Relaxed structures from a DFT study of N on O's site next to Sr on Hf's site in HfZrO4 (Pc); polar orthorhombic phase, Hf and Zr in alternate (001) planes, at a 3-fold site of O

They can include metastable forms, forms that only their symmetry keeps from distorting, and reference structures, such as a clean host or a free molecule. Many lattices were held, and may come from another functional. Learned potentials proposed many of the starting structures, and made any amorphous part.

A supercell with the defect (15 Hf, 1 N, 63 O, 1 Sr and 16 Zr atoms, charge +1), relaxed in r2SCAN:
96
Lattice="10.5309 0 -0.0159 -0.0154 5.0511 10.1562 5.2654 -10.1022 -0.008" pbc="T T T"
Hf 10.713 -8.904 -0.002
Hf 13.333 -6.25 -0.011
Hf 5.431 -3.875 -0.002
O 6.66 -5.278 1.248
O 11.93 -5.249 1.194
O 9.308 -4.853 1.22
O 1.423 -0.177 1.234
O 9.258 0.291 1.193
O 4.041 -4.874 1.255
O 6.668 -0.215 1.297
O 4.05 0.189 1.27
O 8.597 -7.234 1.748
O 5.953 -7.958 1.801
O 5.931 -2.9 1.823
O 11.21 -2.932 1.784
O 3.338 -2.185 1.763
O 8.609 -2.166 1.808
O 11.204 -7.954 1.859
O 13.824 -7.189 1.856
Zr 10.359 -1.158 2.248
Zr 13.008 -3.932 2.429
Zr 7.785 -8.859 2.475
Zr 5.088 -6.252 2.533
Zr 10.388 -6.194 2.544
Zr 7.71 -3.904 2.483
Zr 5.084 -1.186 2.535
Zr 7.719 1.183 2.55
O 11.863 -5.288 3.721
O 8.968 -5.013 3.7
O 6.431 -5.234 3.809
O 3.843 -4.793 3.82
O 6.434 -0.168 3.847
O 9.133 -0.062 3.777
O 3.831 0.219 3.836
O 1.172 -0.305 3.889
O 12.395 -2.511 4.128
N 11.216 -1.644 4.219
O 15.042 -7.255 4.345
O 9.801 -7.233 4.347
O 7.329 -2.853 4.33
O 1.866 2.11 4.318
O 4.559 -2.177 4.383
O 7.216 2.142 4.424
Hf 8.017 -6.27 5.062
Hf 13.289 -6.166 5.052
Hf 5.438 -3.889 5.063
Sr 10.482 -3.758 5.105
Hf 7.92 -1.082 5.13
Hf 5.429 1.236 5.09
Hf 10.66 1.225 5.144
Hf 2.957 -1.078 5.221
O 6.613 -5.263 6.316
O 14.571 -4.833 6.297
O 11.99 -0.126 6.347
O 9.263 0.212 6.312
O 11.956 -5.282 6.388
O 9.127 -5.015 6.42
O 6.672 -0.164 6.388
O 4.129 0.183 6.389
O 8.727 -2.255 6.675
O 6.027 -2.847 6.832
O 3.323 2.774 6.828
O 3.387 -2.181 6.912
O 0.654 2.171 6.914
O 5.952 2.177 6.907
O 8.592 2.917 6.914
O 11.322 -2.82 7.167
Zr 10.354 -6.217 7.594
Zr 15.617 -6.2 7.596
Zr 7.744 -3.901 7.572
Zr 12.98 -3.892 7.624
Zr 10.378 -1.159 7.613
Zr 7.729 1.251 7.631
Zr 5.145 -1.201 7.673
Zr 2.488 1.19 7.676
O 11.748 -5.254 8.918
O 6.516 -5.227 8.867
O 14.41 -4.855 8.862
O 9.141 -4.831 8.915
O 6.497 -0.159 8.906
O 11.761 -0.211 8.888
O 3.861 0.175 8.914
O 9.122 0.215 8.864
O 7.16 -2.818 9.376
O 9.795 -2.161 9.435
O 4.519 2.846 9.404
O 4.549 -2.175 9.466
O 1.89 2.195 9.453
O 7.167 2.195 9.477
O 9.811 2.914 9.499
O 12.491 -2.932 9.568
Hf 5.449 -3.854 10.107
Hf 8.068 -1.147 10.121
Hf 10.68 1.165 10.112
Hf 2.831 3.878 10.138
Hf 8.026 3.917 10.132

A supercell with the defect (15 Hf, 1 N, 63 O, 1 Sr and 16 Zr atoms, charge +1), relaxed in HSE06:
96
Lattice="10.5309 0 -0.0159 -0.0154 5.0511 10.1562 5.2654 -10.1022 -0.008" pbc="T T T"
Hf 10.709 -8.898 0.009
Hf 13.333 -6.255 -0.002
Hf 5.428 -3.87 0.008
O 11.942 -5.238 1.197
O 9.318 -4.865 1.226
O 1.427 -0.17 1.244
O 9.267 0.282 1.193
O 6.669 -5.264 1.254
O 4.047 -4.883 1.265
O 6.677 -0.205 1.307
O 4.057 0.179 1.281
O 8.608 -7.249 1.738
O 5.967 -7.942 1.787
O 11.214 -7.939 1.849
O 13.837 -7.206 1.844
O 5.946 -2.884 1.811
O 11.226 -2.915 1.766
O 3.353 -2.202 1.753
O 8.625 -2.183 1.79
Zr 10.357 -1.158 2.253
Zr 13.006 -3.934 2.436
Zr 7.786 -8.857 2.481
Zr 5.086 -6.257 2.541
Zr 7.707 -3.902 2.493
Zr 5.083 -1.188 2.545
Zr 10.385 -6.195 2.551
Zr 7.716 1.181 2.559
O 11.856 -5.28 3.72
O 8.963 -5.016 3.705
O 6.42 -5.223 3.81
O 3.832 -4.807 3.823
O 9.1 -0.081 3.767
O 3.815 0.207 3.838
O 11.672 -0.313 3.88
O 6.418 -0.159 3.856
O 12.38 -2.486 4.117
N 11.214 -1.644 4.203
O 15.035 -7.268 4.33
O 9.791 -7.243 4.329
O 7.325 -2.841 4.314
O 1.859 2.117 4.304
O 4.552 -2.19 4.369
O 7.203 2.152 4.409
Hf 8.021 -6.273 5.071
Hf 13.285 -6.17 5.059
Hf 5.433 -3.89 5.074
Sr 10.486 -3.757 5.119
Hf 7.914 -1.087 5.141
Hf 5.427 1.245 5.1
Hf 2.963 -1.086 5.233
Hf 10.665 1.235 5.162
O 6.619 -5.255 6.322
O 14.577 -4.843 6.303
O 12.005 -0.115 6.348
O 9.277 0.2 6.313
O 11.966 -5.275 6.4
O 9.131 -5.025 6.432
O 6.684 -0.15 6.399
O 4.142 0.167 6.391
O 8.731 -2.265 6.673
O 6.041 -2.831 6.818
O 3.337 2.755 6.813
O 3.407 -2.196 6.902
O 0.671 2.188 6.901
O 5.962 2.194 6.897
O 8.606 2.898 6.896
O 11.344 -2.794 7.15
Zr 10.351 -6.219 7.607
Zr 15.61 -6.201 7.604
Zr 7.74 -3.904 7.579
Zr 12.974 -3.886 7.632
Zr 10.373 -1.162 7.62
Zr 7.727 1.255 7.642
Zr 5.149 -1.201 7.68
Zr 2.488 1.19 7.684
O 6.499 -5.213 8.868
O 11.734 -5.241 8.925
O 14.393 -4.868 8.861
O 9.125 -4.843 8.923
O 11.745 -0.195 8.886
O 6.483 -0.147 8.913
O 3.848 0.164 8.916
O 9.106 0.205 8.867
O 7.151 -2.808 9.36
O 9.787 -2.171 9.42
O 1.881 2.207 9.435
O 4.507 2.836 9.392
O 4.54 -2.185 9.451
O 7.154 2.209 9.459
O 9.797 2.9 9.473
O 12.479 -2.921 9.556
Hf 5.447 -3.847 10.114
Hf 8.065 -1.152 10.129
Hf 10.677 1.17 10.118
Hf 8.022 3.915 10.137
Hf 2.828 3.871 10.151

A supercell with the defect (15 Hf, 1 N, 63 O, 1 Sr and 16 Zr atoms, charge +1), relaxed in PBEsol:
96
Lattice="10.5309 0 -0.0159 -0.0154 5.0511 10.1562 5.2654 -10.1022 -0.008" pbc="T T T"
Hf 10.714 -8.902 -0.002
Hf 13.333 -6.25 -0.011
Hf 5.432 -3.875 -0.003
O 11.928 -5.247 1.201
O 9.308 -4.852 1.228
O 1.423 -0.174 1.242
O 9.255 0.295 1.2
O 6.659 -5.277 1.254
O 4.04 -4.875 1.261
O 6.667 -0.215 1.305
O 4.049 0.188 1.277
O 8.604 -7.236 1.743
O 5.958 -7.952 1.798
O 5.935 -2.897 1.82
O 11.219 -2.924 1.78
O 3.344 -2.19 1.76
O 8.613 -2.171 1.801
O 11.208 -7.948 1.855
O 13.826 -7.192 1.855
Zr 10.356 -1.156 2.248
Zr 13.005 -3.935 2.428
Zr 7.784 -8.858 2.471
Zr 5.083 -6.251 2.531
Zr 10.385 -6.189 2.543
Zr 7.707 -3.905 2.482
Zr 5.079 -1.187 2.535
Zr 7.714 1.18 2.55
O 11.859 -5.284 3.725
O 8.969 -5.009 3.705
O 6.431 -5.238 3.811
O 3.842 -4.794 3.823
O 6.43 -0.169 3.849
O 9.129 -0.069 3.779
O 3.828 0.219 3.839
O 11.696 -0.312 3.882
O 12.394 -2.511 4.116
N 11.221 -1.655 4.211
O 15.041 -7.253 4.339
O 9.798 -7.232 4.337
O 7.319 -2.855 4.324
O 1.867 2.101 4.313
O 4.554 -2.177 4.377
O 7.214 2.14 4.418
Hf 8.018 -6.272 5.059
Hf 13.29 -6.167 5.05
Hf 5.44 -3.889 5.061
Sr 10.488 -3.761 5.117
Hf 7.917 -1.086 5.132
Hf 5.426 1.236 5.088
Hf 10.658 1.227 5.147
Hf 2.956 -1.08 5.225
O 6.614 -5.262 6.323
O 14.57 -4.833 6.303
O 9.259 0.21 6.319
O 11.955 -5.283 6.397
O 9.127 -5.019 6.427
O 6.669 -0.163 6.395
O 11.986 -0.127 6.357
O 4.129 0.18 6.397
O 8.729 -2.262 6.673
O 6.031 -2.844 6.829
O 3.331 2.767 6.821
O 3.395 -2.187 6.912
O 0.66 2.176 6.911
O 5.955 2.181 6.903
O 8.597 2.913 6.909
O 11.331 -2.811 7.164
Zr 10.352 -6.219 7.597
Zr 15.613 -6.195 7.594
Zr 7.74 -3.904 7.572
Zr 12.977 -3.894 7.626
Zr 10.374 -1.156 7.611
Zr 7.724 1.25 7.628
Zr 5.143 -1.203 7.674
Zr 2.485 1.189 7.677
O 11.745 -5.253 8.922
O 6.514 -5.229 8.87
O 14.409 -4.854 8.866
O 9.139 -4.832 8.919
O 6.496 -0.159 8.909
O 11.757 -0.21 8.892
O 3.859 0.175 8.917
O 9.12 0.217 8.866
O 7.16 -2.821 9.37
O 9.795 -2.16 9.427
O 1.891 2.193 9.447
O 4.519 2.847 9.398
O 4.549 -2.173 9.463
O 7.166 2.195 9.468
O 9.811 2.917 9.49
O 12.491 -2.934 9.563
Hf 5.451 -3.854 10.107
Hf 8.069 -1.146 10.119
Hf 10.68 1.168 10.111
Hf 2.831 3.877 10.139
Hf 8.028 3.918 10.132

A supercell with the defect (15 Hf, 1 N, 63 O, 1 Sr and 16 Zr atoms, charge +1), relaxed in RPBE:
96
Lattice="10.5309 0 -0.0159 -0.0154 5.0511 10.1562 5.2654 -10.1022 -0.008" pbc="T T T"
Hf 10.717 -8.904 -0.014
Hf 13.335 -6.25 -0.02
O 6.649 -5.29 1.246
O 11.916 -5.264 1.194
O 4.031 -4.865 1.25
O 9.297 -4.839 1.218
O 1.419 -0.182 1.232
O 9.248 0.302 1.195
O 6.657 -0.226 1.29
O 4.041 0.2 1.263
O 5.942 -7.967 1.823
O 8.591 -7.222 1.766
O 5.921 -2.912 1.843
O 11.2 -2.944 1.8
O 3.326 -2.175 1.781
O 8.597 -2.154 1.833
O 11.196 -7.964 1.877
O 13.814 -7.179 1.877
Zr 10.36 -1.162 2.242
Zr 13.002 -3.935 2.42
Zr 7.784 -8.858 2.465
Zr 5.085 -6.247 2.523
Zr 10.389 -6.189 2.536
Zr 7.711 -3.907 2.475
Zr 5.08 -1.185 2.521
Zr 7.719 1.178 2.54
O 11.86 -5.289 3.72
O 8.978 -5.003 3.693
O 6.441 -5.249 3.801
O 3.846 -4.773 3.812
O 6.448 -0.184 3.831
O 9.156 -0.045 3.777
O 3.843 0.232 3.824
O 1.183 -0.317 3.88
O 12.391 -2.538 4.143
N 11.21 -1.655 4.218
O 7.349 -2.876 4.347
O 1.884 2.087 4.333
O 9.821 -7.213 4.364
O 15.061 -7.229 4.36
O 4.574 -2.159 4.394
O 7.242 2.12 4.438
Hf 13.287 -6.163 5.044
Hf 8.017 -6.271 5.052
Hf 5.443 -3.888 5.053
Sr 10.467 -3.752 5.097
Hf 7.928 -1.086 5.117
Hf 5.433 1.232 5.077
Hf 10.652 1.221 5.13
Hf 2.956 -1.076 5.21
O 6.603 -5.276 6.314
O 14.558 -4.82 6.292
O 11.972 -0.142 6.347
O 9.248 0.221 6.312
O 11.937 -5.284 6.374
O 9.12 -5.004 6.41
O 6.659 -0.181 6.379
O 4.114 0.201 6.387
O 8.722 -2.249 6.689
O 6.014 -2.859 6.853
O 3.372 -2.172 6.926
O 5.943 2.166 6.922
O 11.17 2.155 6.919
O 3.311 2.79 6.853
O 8.578 2.933 6.939
O 11.302 -2.839 7.184
Zr 10.352 -6.213 7.581
Zr 15.617 -6.198 7.586
Zr 7.741 -3.903 7.566
Zr 12.976 -3.899 7.612
Zr 10.379 -1.156 7.604
Zr 7.727 1.244 7.618
Zr 5.138 -1.198 7.663
Zr 2.482 1.184 7.665
O 11.759 -5.27 8.903
O 6.528 -5.246 8.859
O 9.153 -4.817 8.902
O 14.423 -4.839 8.853
O 6.508 -0.174 8.893
O 11.774 -0.228 8.882
O 3.871 0.189 8.904
O 9.134 0.228 8.852
O 7.183 -2.842 9.392
O 4.544 2.869 9.419
O 4.571 -2.154 9.48
O 9.815 -2.14 9.452
O 1.912 2.172 9.467
O 7.193 2.17 9.494
O 9.836 2.939 9.522
O 12.514 -2.953 9.578
Hf 5.452 -3.859 10.1
Hf 8.07 -1.144 10.113
Hf 5.419 1.175 10.145
Hf 10.682 1.165 10.102
Hf 2.833 3.879 10.128
Hf 8.03 3.917 10.124
